Relaxed structures from a DFT study of these cases:
- MoO2Cl2 adsorbed on a full inhibitor layer of (dimethylamino)trimethylsilane (bound by SiMe3(NMe2) + H* → SiC3H9* + C2H7N; 3.1 per nm²) on hydroxylated monoclinic HfO2(-111), with 2.3 terminal OH and 2.3 bridging OH per nm²
- the reaction MoO2Cl2 → MoO2Cl* + Cl* at a full inhibitor layer of (dimethylamino)trimethylsilane (bound by SiMe3(NMe2) + H* → SiC3H9* + C2H7N; 3.1 per nm²) on hydroxylated monoclinic HfO2(-111), with 2.3 terminal OH and 2.3 bridging OH per nm²
- the reaction O-[C3H9Si]* + MoO2Cl2 → O-MoO2Cl* + [C3H9Si]Cl at a full inhibitor layer of (dimethylamino)trimethylsilane (bound by SiMe3(NMe2) + H* → SiC3H9* + C2H7N; 3.1 per nm²) on hydroxylated monoclinic HfO2(-111), with 2.3 terminal OH and 2.3 bridging OH per nm²
- the reaction O-H* + MoO2Cl2 → O-MoO2Cl* + HCl at a full inhibitor layer of (dimethylamino)trimethylsilane (bound by SiMe3(NMe2) + H* → SiC3H9* + C2H7N; 3.1 per nm²) on hydroxylated monoclinic HfO2(-111), with 2.3 terminal OH and 2.3 bridging OH per nm²
- MoO2Cl2 adsorbed on a full inhibitor layer of (dimethylamino)trimethylsilane (bound by SiMe3(NMe2) + H* → SiC3H9* + C2H7N; 3.1 per nm²), less one molecule per cell, on hydroxylated monoclinic HfO2(-111), with 2.3 terminal OH and 2.3 bridging OH per nm²
- the reaction O-[C3H9Si]* + MoO2Cl2 → O-MoOCl2(O[C3H9Si])* at a full inhibitor layer of (dimethylamino)trimethylsilane (bound by SiMe3(NMe2) + H* → SiC3H9* + C2H7N; 3.1 per nm²), less one molecule per cell, on hydroxylated monoclinic HfO2(-111), with 2.3 terminal OH and 2.3 bridging OH per nm²
- the reaction O-H* + MoO2Cl2 → O-MoO2Cl* + HCl at a full inhibitor layer of (dimethylamino)trimethylsilane (bound by SiMe3(NMe2) + H* → SiC3H9* + C2H7N; 3.1 per nm²), less one molecule per cell, on hydroxylated monoclinic HfO2(-111), with 2.3 terminal OH and 2.3 bridging OH per nm²

They can include metastable forms and reference structures, such as a clean host or a free molecule. Learned potentials proposed many of the starting structures, and made any amorphous part.

A slab (C9ClH35Hf36MoO80Si3), relaxed in r2SCAN+rVV10 with the first 45 atoms held:
165
Lattice="11.8704 0 0 -4.9449 11.0328 0 0 0 32.5" pbc="T T F"
H 5.751 0.775 6.004
H 0.148 4.439 6
H 6.411 8.122 6.001
O 6.536 0.742 6.556
O 0.933 4.409 6.553
O 7.196 8.091 6.554
H 7.313 2.317 6.789
H 1.708 5.995 6.787
H -3.897 9.674 6.787
O 7.827 3.063 7.194
O 2.221 6.74 7.193
O -3.384 10.418 7.194
O 10.59 0.437 7.717
O 4.985 4.115 7.717
O -0.62 7.793 7.717
O 4.18 0.523 7.891
O -1.425 4.201 7.891
O 4.84 7.878 7.891
O 1.743 1.992 8.309
Hf 9.5 2.307 8.263
O 8.008 5.67 8.308
Hf 3.895 5.984 8.263
O 2.403 9.348 8.307
Hf -1.71 9.662 8.263
Hf 6.26 0.164 8.485
O 8.253 0.694 8.528
Hf 3.756 2.563 8.468
Hf 0.655 3.841 8.484
O 2.648 4.372 8.528
Hf -1.849 6.241 8.467
Hf 6.92 7.519 8.484
O -2.957 8.05 8.527
Hf 4.416 9.918 8.467
Hf 0.508 0.409 8.787
Hf 6.774 4.087 8.787
Hf 1.168 7.764 8.787
O 5.817 2.115 9.188
O 0.213 5.793 9.187
O 6.478 9.47 9.187
O -0.555 2.245 9.378
O 5.71 5.923 9.378
O 0.105 9.6 9.378
O 8.502 3.201 9.729
O 2.897 6.879 9.728
O -2.708 10.556 9.728
O 3.708 2.792 10.433
O -1.899 6.463 10.433
O 4.37 10.15 10.442
O 6.628 0.152 10.795
O 1.013 3.834 10.779
O 7.281 7.521 10.799
O 0.208 0.296 10.949
O 6.468 3.976 10.943
O 0.861 7.657 10.943
Hf 5.499 1.981 11.295
Hf -0.11 5.652 11.296
Hf 6.133 9.345 11.315
Hf -0.264 2.289 11.538
Hf 6 5.968 11.543
Hf 0.397 9.642 11.539
O 4.218 0.416 11.562
O -1.39 4.088 11.569
O 4.873 7.769 11.574
O 9.644 1.674 11.716
O 4.032 5.363 11.704
O -1.584 9.032 11.705
Hf -2.689 10.861 11.735
Hf 8.51 3.485 11.753
Hf 2.901 7.168 11.752
Hf 8.377 0.116 12.026
Hf 2.754 3.812 11.995
Hf -2.842 7.456 11.988
O 1.776 1.811 12.328
O 8.034 5.467 12.338
O 2.436 9.155 12.347
O 7.241 1.946 12.518
O 1.625 5.63 12.503
O -3.97 9.307 12.546
O 4.53 2.973 12.851
O -1.089 6.609 12.869
O 5.195 10.288 12.906
O -0.225 2.667 13.554
O 6.04 6.333 13.564
O 0.403 9.974 13.551
O 8.818 3.539 13.911
O 3.218 7.208 13.91
O -2.369 10.917 13.875
O 2.423 3.686 14.108
O -3.189 7.332 14.107
O 3.082 11.031 14.136
Hf 1.502 1.718 14.462
Hf 7.748 5.353 14.483
Hf 2.14 9.049 14.468
Hf -3.581 9.32 14.698
O 5.609 1.389 14.787
Hf 4.496 3.214 14.809
Hf -1.112 6.894 14.834
O 0.871 7.502 14.826
O 0.272 0.121 14.853
Hf 7.601 1.94 14.855
O 6.514 3.761 14.93
O 0.027 5.102 14.916
Hf 2.013 5.66 14.86
Hf 5.157 10.587 14.929
Hf -1.254 3.486 15.032
Hf 5.007 7.163 15.046
O 6.339 8.749 14.966
Hf -0.598 10.848 15.024
O 9.684 1.601 15.348
O 4.105 5.231 15.294
O -1.573 8.932 15.322
O 3.904 8.994 15.527
O 3.26 1.654 15.569
O -2.365 5.313 15.574
O 0.425 2.666 16.051
O 6.653 6.213 16.096
O 1.047 10.022 16.108
H 1.563 10.731 16.535
O 7.354 1.541 16.825
O 1.986 5.84 16.837
H 0.547 2.251 16.921
O -3.633 9.465 16.91
O 5.675 10.579 17.142
H -1.202 6.502 17.309
H -0.157 7.984 17.264
H 4.396 4.406 17.509
H 5.919 3.456 17.586
H 4.037 7.021 17.624
Si 6.279 5.938 17.691
H 5.298 8.273 17.667
H 10.242 1.886 17.812
C -0.421 7.082 17.824
H 3.419 9.866 17.817
Mo -4.661 10.44 17.944
C 5.384 4.327 17.972
C 5.024 7.282 18.036
O 0.971 0.958 18.108
H -0.264 3.926 18.202
Si 1.084 6.017 18.188
Si 7.902 1.262 18.349
H 8.558 5.33 18.372
H 9.343 3.233 18.53
H 8.303 7.063 18.534
C 9.526 2.154 18.587
C 7.837 6.087 18.69
H -0.905 7.415 18.747
C 3.027 10.448 18.65
C 0.506 4.366 18.834
H 1.328 3.648 18.899
H 2.018 10.086 18.868
H 5.224 4.163 19.04
H 4.85 7.397 19.108
H 2.426 7.816 19.3
H 5.71 1.678 19.499
H 3.642 10.232 19.53
H 9.983 1.965 19.563
C 2.048 6.829 19.565
C 6.763 1.894 19.696
H 0.077 4.475 19.834
H 7.655 5.959 19.759
H 6.865 2.965 19.874
H 2.896 6.208 19.866
Cl 6.993 9.539 20.011
H 1.399 6.94 20.438
H 7.036 1.381 20.623

A slab (C9Cl2H36Hf36MoO80Si3), relaxed in r2SCAN+rVV10 with the first 45 atoms held:
167
Lattice="11.8704 0 0 -4.9449 11.0328 0 0 0 27.5" pbc="T T F"
H 5.751 0.775 6.004
H 0.148 4.439 6
H 6.411 8.122 6.001
O 6.536 0.742 6.556
O 0.933 4.409 6.553
O 7.196 8.091 6.554
H 7.313 2.317 6.789
H 1.708 5.995 6.787
H -3.897 9.674 6.787
O 7.827 3.063 7.194
O 2.221 6.74 7.193
O -3.384 10.418 7.194
O 10.59 0.437 7.717
O 4.985 4.115 7.717
O -0.62 7.793 7.717
O 4.18 0.523 7.891
O -1.425 4.201 7.891
O 4.84 7.878 7.891
O 1.743 1.992 8.309
Hf 9.5 2.307 8.263
O 8.008 5.67 8.308
Hf 3.895 5.984 8.263
O 2.403 9.348 8.307
Hf -1.71 9.662 8.263
Hf 6.26 0.164 8.485
O 8.253 0.694 8.528
Hf 3.756 2.563 8.468
Hf 0.655 3.841 8.484
O 2.648 4.372 8.528
Hf -1.849 6.241 8.467
Hf 6.92 7.519 8.484
O -2.957 8.05 8.527
Hf 4.416 9.918 8.467
Hf 0.508 0.409 8.787
Hf 6.774 4.087 8.787
Hf 1.168 7.764 8.787
O 5.817 2.115 9.188
O 0.213 5.793 9.187
O 6.478 9.47 9.187
O -0.555 2.245 9.378
O 5.71 5.923 9.378
O 0.105 9.6 9.378
O 8.502 3.201 9.728
O 2.897 6.879 9.728
O -2.708 10.556 9.728
O 3.699 2.795 10.438
O -1.901 6.469 10.434
O 4.365 10.113 10.426
O 6.617 0.134 10.783
O 1.025 3.834 10.795
O 7.271 7.504 10.793
O 0.218 0.312 10.947
O 6.468 3.986 10.943
O 0.864 7.646 10.943
Hf 5.479 1.983 11.3
Hf -0.112 5.658 11.297
Hf 6.161 9.326 11.289
Hf -0.257 2.297 11.542
Hf 0.391 9.63 11.542
O 4.22 0.407 11.573
O -1.385 4.093 11.563
Hf 5.993 5.966 11.581
O 4.882 7.764 11.628
O 9.644 1.678 11.686
Hf 8.513 3.493 11.729
O 4.028 5.353 11.693
O -1.582 9.034 11.687
Hf -2.694 10.85 11.748
Hf 2.908 7.144 11.757
Hf 8.367 0.121 11.954
Hf 2.773 3.801 12.028
Hf -2.851 7.484 11.997
O 8.035 5.483 12.327
O 1.797 1.817 12.367
O 2.448 9.114 12.352
O 7.244 1.953 12.469
O 1.625 5.626 12.531
O -3.974 9.307 12.503
O 5.205 10.323 12.828
O 4.531 2.956 12.861
O -1.093 6.637 12.861
O -0.216 2.666 13.56
O 5.978 6.243 13.637
O 0.398 9.936 13.556
O 8.847 3.516 13.867
O -2.371 10.878 13.898
O 8.026 0.007 14.028
O 3.249 7.117 14.013
O -3.206 7.35 14.128
O 2.524 3.741 14.199
Hf 7.752 5.327 14.422
Hf 1.497 1.696 14.473
Hf 2.129 9.044 14.457
O 5.61 1.344 14.724
O 0.233 0.163 14.794
Hf 7.613 1.916 14.753
O 6.539 3.737 14.827
O -0.001 5.088 14.836
Hf -1.145 6.891 14.824
Hf -3.571 9.351 14.834
Hf 5.166 10.62 14.769
Hf 4.54 3.099 14.882
Hf 1.929 5.656 14.899
O 0.874 7.482 14.875
O 6.32 8.778 14.895
Hf -1.27 3.475 15.039
Hf 5.026 7.29 15.139
Hf -0.596 10.794 15.067
O 9.713 1.575 15.298
O -1.5 8.893 15.314
O 3.919 9.104 15.436
O 9.495 5.296 15.525
O 3.251 1.589 15.56
O 4.218 5.229 15.738
O 0.443 2.68 16.098
O 6.693 6.131 16.131
O 1.134 10.034 16.078
H 1.637 10.789 16.464
H 0.95 3.305 16.635
O 7.422 1.375 16.677
H 7.187 6.606 16.812
O -3.652 9.575 16.787
O 1.768 5.567 16.865
O 5.1 3.202 17.046
H -0.548 7.596 17.147
H -1.39 6.004 17.374
H 9.011 3.716 17.54
Mo 4.987 4.875 17.523
H 5.23 10.86 17.576
H 3.797 0.31 17.705
H 10.4 2.582 17.712
Cl 4.746 7.448 17.684
C -0.684 6.721 17.799
H -0.701 9.613 17.866
H 3.726 9.988 17.923
H 1.024 1.335 18.014
Si 8.27 1.394 18.082
C 9.426 2.879 18.114
C 4.329 10.853 18.205
Si 0.988 5.997 18.251
Si -3.169 10.032 18.282
C -1.327 10.411 18.265
H 1.97 8.243 18.595
O 3.79 4.815 18.685
H -1.163 7.126 18.694
C 0.963 0.593 18.813
H 0.25 3.669 18.803
Cl 6.83 5.066 18.908
H -0.088 0.473 19.078
H 9.6 3.263 19.122
C 1.817 7.358 19.217
H -3.21 7.702 19.173
H 4.679 10.678 19.226
C 0.717 4.502 19.333
H -0.968 10.626 19.277
H 6.337 2.218 19.401
H 6.498 0.463 19.501
C 7.057 1.404 19.495
H 7.175 8.57 19.534
C -3.607 8.672 19.481
H 2.776 7.069 19.643
H 1.482 1.003 19.685
H 1.657 4.144 19.755
H 1.15 7.642 20.037
H 0.052 4.763 20.161
H 7.558 1.5 20.461
H -3.243 8.881 20.49

A slab (C9Cl2H36Hf36MoO80Si3), relaxed in r2SCAN+rVV10 with the first 45 atoms held:
167
Lattice="11.8704 0 0 -4.9449 11.0328 0 0 0 27.5" pbc="T T F"
H 5.751 0.775 6.004
H 0.148 4.439 6
H 6.411 8.122 6.001
O 6.536 0.742 6.556
O 0.933 4.409 6.553
O 7.196 8.091 6.554
H 7.313 2.317 6.789
H 1.708 5.995 6.787
H -3.897 9.674 6.787
O 7.827 3.063 7.194
O 2.221 6.74 7.193
O -3.384 10.418 7.194
O 10.59 0.437 7.717
O 4.985 4.115 7.717
O -0.62 7.793 7.717
O 4.18 0.523 7.891
O -1.425 4.201 7.891
O 4.84 7.878 7.891
O 1.743 1.992 8.309
Hf 9.5 2.307 8.263
O 8.008 5.67 8.308
Hf 3.895 5.984 8.263
O 2.403 9.348 8.307
Hf -1.71 9.662 8.263
Hf 6.26 0.164 8.485
O 8.253 0.694 8.528
Hf 3.756 2.563 8.468
Hf 0.655 3.841 8.484
O 2.648 4.372 8.528
Hf -1.849 6.241 8.467
Hf 6.92 7.519 8.484
O -2.957 8.05 8.527
Hf 4.416 9.918 8.467
Hf 0.508 0.409 8.787
Hf 6.774 4.087 8.787
Hf 1.168 7.764 8.787
O 5.817 2.115 9.188
O 0.213 5.793 9.187
O 6.478 9.47 9.187
O -0.555 2.245 9.378
O 5.71 5.923 9.378
O 0.105 9.6 9.378
O 8.502 3.201 9.728
O 2.897 6.879 9.728
O -2.708 10.556 9.728
O 3.703 2.8 10.442
O -1.891 6.467 10.434
O 4.359 10.125 10.422
O 6.614 0.142 10.779
O 1.027 3.846 10.797
O 7.273 7.495 10.791
O 0.209 0.313 10.944
O 6.466 3.986 10.944
O 0.869 7.646 10.948
Hf 5.482 1.982 11.294
Hf -0.107 5.657 11.298
Hf 6.154 9.326 11.286
Hf -0.264 2.301 11.535
O -1.393 4.093 11.539
Hf 0.393 9.63 11.539
O 4.219 0.411 11.576
Hf 5.995 5.966 11.583
O 4.881 7.761 11.613
O 9.643 1.683 11.71
Hf 8.509 3.498 11.74
O 4.022 5.354 11.695
O -1.572 9.026 11.691
Hf -2.699 10.846 11.743
Hf 2.914 7.153 11.763
Hf 8.359 0.127 11.96
Hf 2.762 3.81 12.028
Hf -2.845 7.474 11.993
O 1.789 1.818 12.347
O 8.032 5.481 12.338
O 2.455 9.126 12.352
O 7.229 1.96 12.485
O -3.978 9.298 12.479
O 1.629 5.633 12.561
O 5.168 10.305 12.816
O 4.539 2.974 12.876
O -1.071 6.592 12.876
O -0.203 2.753 13.546
O 0.421 9.949 13.549
O 5.973 6.238 13.634
O 8.82 3.518 13.888
O -2.372 10.842 13.859
O 8.031 0.026 14.048
O 3.277 7.153 14.013
O -3.171 7.365 14.09
O 2.498 3.735 14.184
Hf 1.488 1.689 14.441
Hf 7.739 5.353 14.45
Hf 2.162 9.054 14.468
O 0.204 0.179 14.632
O 5.622 1.363 14.769
Hf 7.611 1.94 14.797
Hf -1.119 6.892 14.835
Hf -3.577 9.357 14.792
Hf 5.153 10.642 14.755
Hf 4.522 3.103 14.856
Hf 1.998 5.678 14.907
O 0.904 7.486 14.854
O 6.305 8.836 14.853
Hf -1.253 3.483 15.05
O 6.519 3.76 14.996
O 0.079 5.104 15.045
Hf -0.599 10.778 15.04
Hf 5.078 7.315 15.17
O 9.716 1.601 15.331
O -1.498 8.889 15.311
O 3.262 1.54 15.45
O -2.343 5.288 15.504
O 3.932 9.121 15.492
O 4.154 5.152 15.654
O 6.912 6.484 16.007
O 0.427 2.591 16.093
O 1.124 10.033 16.081
H 1.623 10.786 16.473
O 7.408 1.393 16.718
H 0.983 3.061 16.73
O -3.621 9.853 16.697
H 6.967 6.155 16.91
O 2.08 5.877 16.991
H -0.638 7.783 17.023
O 4.605 7.103 17.244
H -1.256 6.077 17.252
Mo 4.345 5.394 17.63
H 10.268 2.728 17.738
Cl 3.384 3.171 17.718
C -0.645 6.888 17.654
H 5.191 10.957 17.714
H 8.834 3.812 17.783
O 5.904 4.786 17.833
H 3.783 0.384 17.864
H -0.745 9.68 17.876
H 3.712 10.022 17.992
Si 8.196 1.429 18.156
C 9.315 2.939 18.239
Si 1.062 6.383 18.218
H 0.865 1.374 18.259
H 1.498 8.778 18.276
Si -3.207 10.093 18.258
C -1.366 10.447 18.34
C 4.275 10.901 18.315
H -1.17 7.216 18.558
H -3.305 7.659 18.775
H -0.09 4.34 18.936
C 0.895 0.56 18.986
C 1.726 7.96 18.966
H 2.797 7.968 19.154
H 7.067 8.485 19.194
C -3.713 8.571 19.218
H -0.128 0.358 19.303
H 9.559 3.212 19.269
H 4.591 10.726 19.347
H 6.282 2.386 19.384
C 0.708 4.952 19.369
H -1.023 10.556 19.373
H 6.267 0.622 19.458
C 6.915 1.502 19.504
H 1.554 4.302 19.574
H 1.451 0.917 19.858
Cl 3.868 5.629 19.871
H 1.216 8.171 19.91
H 0.334 5.328 20.326
H -3.407 8.608 20.267
H 7.364 1.536 20.5

A slab (C9Cl2H36Hf36MoO80Si3), relaxed in r2SCAN+rVV10 with the first 45 atoms held:
167
Lattice="11.8704 0 0 -4.9449 11.0328 0 0 0 27.5" pbc="T T F"
H 5.751 0.775 6.004
H 0.148 4.439 6
H 6.411 8.122 6.001
O 6.536 0.742 6.556
O 0.933 4.409 6.553
O 7.196 8.091 6.554
H 7.313 2.317 6.789
H 1.708 5.995 6.787
H -3.897 9.674 6.787
O 7.827 3.063 7.194
O 2.221 6.74 7.193
O -3.384 10.418 7.194
O 10.59 0.437 7.717
O 4.985 4.115 7.717
O -0.62 7.793 7.717
O 4.18 0.523 7.891
O -1.425 4.201 7.891
O 4.84 7.878 7.891
O 1.743 1.992 8.309
Hf 9.5 2.307 8.263
O 8.008 5.67 8.308
Hf 3.895 5.984 8.263
O 2.403 9.348 8.307
Hf -1.71 9.662 8.263
Hf 6.26 0.164 8.485
O 8.253 0.694 8.528
Hf 3.756 2.563 8.468
Hf 0.655 3.841 8.484
O 2.648 4.372 8.528
Hf -1.849 6.241 8.467
Hf 6.92 7.519 8.484
O -2.957 8.05 8.527
Hf 4.416 9.918 8.467
Hf 0.508 0.409 8.787
Hf 6.774 4.087 8.787
Hf 1.168 7.764 8.787
O 5.817 2.115 9.188
O 0.213 5.793 9.187
O 6.478 9.47 9.187
O -0.555 2.245 9.378
O 5.71 5.923 9.378
O 0.105 9.6 9.378
O 8.502 3.201 9.728
O 2.897 6.879 9.728
O -2.708 10.556 9.728
O 3.698 2.795 10.438
O -1.902 6.469 10.434
O 4.364 10.114 10.426
O 6.617 0.133 10.783
O 1.026 3.833 10.795
O 7.271 7.503 10.793
O 0.218 0.312 10.947
O 6.468 3.987 10.943
O 0.865 7.647 10.943
Hf 5.479 1.983 11.301
Hf -0.111 5.657 11.297
Hf 6.161 9.326 11.289
Hf -0.256 2.297 11.542
Hf 0.392 9.63 11.542
O 4.22 0.406 11.574
O -1.385 4.093 11.563
Hf 5.993 5.965 11.58
O 4.881 7.764 11.628
O 9.645 1.678 11.687
Hf 8.514 3.492 11.729
O 4.028 5.353 11.693
O -1.581 9.034 11.686
Hf -2.695 10.851 11.749
Hf 2.908 7.145 11.758
Hf 8.367 0.121 11.955
Hf 2.774 3.802 12.029
Hf -2.85 7.485 11.996
O 8.036 5.482 12.329
O 1.798 1.816 12.369
O 2.447 9.115 12.353
O 7.245 1.952 12.467
O 1.624 5.626 12.529
O -3.974 9.307 12.501
O 5.204 10.321 12.828
O 4.532 2.956 12.861
O -1.09 6.642 12.859
O -0.216 2.665 13.56
O 5.978 6.247 13.633
O 0.397 9.932 13.558
O 8.848 3.515 13.868
O -2.369 10.875 13.898
O 8.027 0.008 14.028
O 3.245 7.118 14.012
O -3.204 7.351 14.128
O 2.525 3.741 14.2
Hf 7.753 5.326 14.421
Hf 1.499 1.695 14.473
Hf 2.13 9.042 14.46
O 5.612 1.345 14.724
O 0.234 0.163 14.788
Hf 7.614 1.916 14.755
O 6.539 3.738 14.824
O 0 5.087 14.827
Hf -1.142 6.89 14.821
Hf -3.569 9.351 14.837
Hf 5.168 10.621 14.768
Hf 4.54 3.101 14.885
Hf 1.93 5.653 14.909
O 0.877 7.481 14.894
O 6.323 8.778 14.903
Hf -1.269 3.475 15.039
Hf 5.025 7.288 15.135
Hf -0.595 10.794 15.067
O 9.715 1.574 15.299
O -1.498 8.89 15.32
O 3.921 9.103 15.434
O -2.374 5.297 15.522
O 3.252 1.587 15.559
O 4.21 5.237 15.735
O 0.444 2.683 16.098
O 6.693 6.129 16.128
O 1.136 10.038 16.079
H 1.637 10.793 16.466
H 0.953 3.309 16.634
O 7.423 1.384 16.679
H 7.196 6.608 16.799
O -3.644 9.592 16.789
O 1.749 5.544 16.874
O 5.095 3.213 17.041
H -0.672 7.541 17.193
H -1.431 5.917 17.44
H 9.025 3.709 17.526
Mo 4.982 4.885 17.528
H 5.21 10.842 17.578
H 3.812 0.311 17.726
H 10.41 2.575 17.72
Cl 4.737 7.445 17.681
C -0.734 6.654 17.842
H -0.702 9.609 17.87
H 3.7 9.989 17.943
H 1.057 1.353 18.038
Si 8.268 1.4 18.086
C 9.434 2.878 18.114
C 4.315 10.85 18.213
Si 0.972 5.988 18.257
Si -3.165 10.04 18.288
C -1.321 10.409 18.278
H 1.919 8.254 18.501
O 3.792 4.82 18.695
C 0.968 0.599 18.823
H -1.186 7.034 18.762
H 0.278 3.663 18.858
Cl 6.827 5.064 18.907
H -0.091 0.483 19.056
H 9.602 3.275 19.118
C 1.785 7.396 19.165
H -3.211 7.706 19.16
H 4.672 10.679 19.233
H -0.959 10.61 19.292
H 6.324 2.225 19.385
C 0.742 4.509 19.371
H 6.505 0.475 19.521
C 7.053 1.421 19.497
H 7.17 8.569 19.518
C -3.612 8.672 19.474
H 2.751 7.143 19.599
H 1.464 0.99 19.716
H 1.69 4.169 19.786
H 1.116 7.707 19.974
H 0.083 4.773 20.204
H 7.55 1.544 20.462
H -3.256 8.871 20.488

A slab (C9H36Hf36O78Si3), relaxed in r2SCAN+rVV10 with the first 45 atoms held:
162
Lattice="11.8704 0 0 -4.9449 11.0328 0 0 0 27.5" pbc="T T F"
H 5.751 0.775 6.004
H 0.148 4.439 6
H 6.411 8.122 6.001
O 6.536 0.742 6.556
O 0.933 4.409 6.553
O 7.196 8.091 6.554
H 7.313 2.317 6.789
H 1.708 5.995 6.787
H -3.897 9.674 6.787
O 7.827 3.063 7.194
O 2.221 6.74 7.193
O -3.384 10.418 7.194
O 10.59 0.437 7.717
O 4.985 4.115 7.717
O -0.62 7.793 7.717
O 4.18 0.523 7.891
O -1.425 4.201 7.891
O 4.84 7.878 7.891
O 1.743 1.992 8.309
Hf 9.5 2.307 8.263
O 8.008 5.67 8.308
Hf 3.895 5.984 8.263
O 2.403 9.348 8.307
Hf -1.71 9.662 8.263
Hf 6.26 0.164 8.485
O 8.253 0.694 8.528
Hf 3.756 2.563 8.468
Hf 0.655 3.841 8.484
O 2.648 4.372 8.528
Hf -1.849 6.241 8.467
Hf 6.92 7.519 8.484
O -2.957 8.05 8.527
Hf 4.416 9.918 8.467
Hf 0.508 0.409 8.787
Hf 6.774 4.087 8.787
Hf 1.168 7.764 8.787
O 5.817 2.115 9.188
O 0.213 5.793 9.187
O 6.478 9.47 9.187
O -0.555 2.245 9.378
O 5.71 5.923 9.378
O 0.105 9.6 9.378
O 8.502 3.201 9.728
O 2.897 6.879 9.728
O -2.708 10.556 9.728
O 3.698 2.768 10.436
O -1.906 6.447 10.436
O 4.359 10.123 10.436
O 6.614 0.148 10.788
O 1.008 3.826 10.789
O 7.274 7.504 10.79
O 0.206 0.299 10.94
O 6.471 3.977 10.939
O 0.866 7.654 10.939
Hf 5.49 1.978 11.3
Hf -0.116 5.656 11.301
Hf 6.15 9.333 11.301
Hf -0.266 2.277 11.548
Hf 5.999 5.954 11.546
Hf 0.394 9.632 11.546
O 4.226 0.413 11.62
O -1.379 4.09 11.621
O 4.886 7.768 11.621
O 9.628 1.681 11.678
Hf 8.513 3.492 11.748
O 4.021 5.36 11.675
Hf 2.907 7.169 11.748
O -1.583 9.037 11.678
Hf -2.697 10.848 11.748
Hf 8.362 0.117 11.99
Hf 2.755 3.797 11.99
Hf -2.848 7.473 11.992
O 1.776 1.793 12.353
O 8.042 5.469 12.353
O 2.437 9.147 12.352
O 7.241 1.95 12.503
O 1.634 5.628 12.504
O -3.969 9.307 12.504
O 4.547 3.014 12.847
O -1.059 6.686 12.852
O 5.207 10.365 12.85
O -0.265 2.537 13.579
O 5.997 6.207 13.575
O 0.395 9.888 13.574
O 8.799 3.524 13.92
O 3.196 7.202 13.919
O -2.408 10.886 13.92
O 2.415 3.65 14.098
O -3.192 7.327 14.098
O 3.076 11.002 14.097
Hf 1.477 1.675 14.5
Hf 7.739 5.349 14.499
Hf 2.135 9.027 14.499
O 5.59 1.378 14.701
O -0.016 5.055 14.722
O 6.25 8.733 14.712
Hf 7.595 1.919 14.802
Hf 4.496 3.207 14.814
Hf 1.992 5.6 14.809
Hf -1.111 6.884 14.823
Hf -3.612 9.278 14.803
Hf 5.155 10.559 14.821
O 0.25 0.089 14.997
Hf -1.264 3.465 15.034
O 6.514 3.764 15.01
Hf 5.003 7.142 15.027
O 0.909 7.445 14.996
Hf -0.6 10.822 15.027
O 9.684 1.555 15.348
O -1.527 8.915 15.346
O 4.08 5.232 15.353
O 3.265 1.659 15.579
O -2.349 5.331 15.571
O 3.92 9.006 15.576
O 0.418 2.699 16.12
O 6.683 6.381 16.115
O 1.076 10.058 16.115
H 0.939 3.422 16.527
H 7.206 7.108 16.515
H 1.595 10.788 16.517
O 7.321 1.459 16.734
O 1.728 5.183 16.748
O -3.88 8.839 16.739
H 11.128 0.319 17.439
H -0.164 7.669 17.432
H 8.871 4.048 17.669
H 5.868 4.076 17.667
H 2.225 0.536 17.782
H -1.021 6.128 17.763
H 2.781 7.956 17.802
H 5.289 9.847 17.826
H 9.783 2.581 18.117
C -0.221 6.8 18.098
C 6.117 10.501 18.128
Si 7.35 2.159 18.213
H 4.922 2.667 18.208
Si 1.431 5.907 18.183
Si -4.128 9.562 18.184
C 5.836 3.248 18.384
C 8.907 3.194 18.357
H -1.765 10.228 18.45
H 3.768 6.648 18.488
C 2.791 7.141 18.534
C -2.724 10.753 18.513
H -0.527 7.182 19.076
H 5.849 10.913 19.105
H 0.599 3.842 19.265
H 6.869 7.519 19.275
H 6.449 0.171 19.372
H 8.213 0.164 19.39
H 9.052 3.604 19.36
H 5.751 3.685 19.382
H 2.157 0.177 19.504
C 7.333 0.804 19.494
H 2.33 4.053 19.543
C 1.373 4.581 19.494
H 2.696 7.596 19.523
H -3.261 7.676 19.52
C 7.669 8.233 19.491
H 7.321 1.198 20.513
H 1.162 4.988 20.485
H 7.489 8.644 20.487
